* ZrSnS2Te2 [P3m1]: HSE06+D3(BJ) bulk modulus B0 41 GPa
* PtSiGe [Pmn21]: DFT (r2SCAN) density ρ 9.731 g cm⁻³, average nearest-neighbor distance ⟨dNN⟩ 2.426 Å, unit cell dimension a 2.888 Å, lattice constant b 5.699 Å, unit-cell edge length c 6.134 Å, mean Ge–neighbor distance (4 nearest neighbors) 2.539 Å